Compound, Space group, Method, me* [m₀]
CaZn(SO4)2, "C2/m, no. 12", r²SCAN, 0.56
Ca4SeS3, P2/c, r²SCAN, 0.42
Na4ScNp3S8, R-3m, r²SCAN, 0.53
Zn2CoF6, "R3, no. 146", r2SCAN+U, 0.51
C28H30N4NiO8, "P-1, no. 2", r2SCAN+rVV10, 5.30
Tl3Ac2UTe6, C2/m, r2SCAN+rVV10, 0.70
CsGdCdS3, "Cmcm, no. 63", r2SCAN+rVV10, 20.00
K4RhSbCl12, "P4/mmm, no. 123", r2SCAN+rVV10, 0.99
CaCuPuS3, "Cmcm, no. 63", r²SCAN, 5.60
CsHgNbCl6, "P312, no. 149", r2SCAN+rVV10, 6.70
Sr5Ti5O13, P-1, r2SCAN+U, 1.20
Y2CdCl8, "C2/m, no. 12", r2SCAN+rVV10, 2.20
Cd2Si2AsP3, "C2, no. 5", r²SCAN, 0.37
MgTi2O4, P1, r2SCAN+U, 3.20
Cs6Po2O, "P-3m1, no. 164", r2SCAN+rVV10, 0.33
K2Zr(PO4)2, P-3, r²SCAN, 7.10
RbOH·H2O, "P21/c, no. 14", r²SCAN, 0.46
cubic double perovskite La2CoFeO6, -, r2SCAN+U, 1.40
Rb3SmDy2Se6, "C2/m, no. 12", r2SCAN+rVV10, 0.52
C16H11OCl, "P1, no. 1", r2SCAN+rVV10, 9.30
half-Heusler TiPtGe, F-43m, r²SCAN, 0.64
Nb4O5, "P42/nmc, no. 137", r²SCAN, 2.70
Y3MnS6, "Cmc21, no. 36", r²SCAN, 6.30
C9H15BN8, "P-1, no. 2", r2SCAN+rVV10, 7.20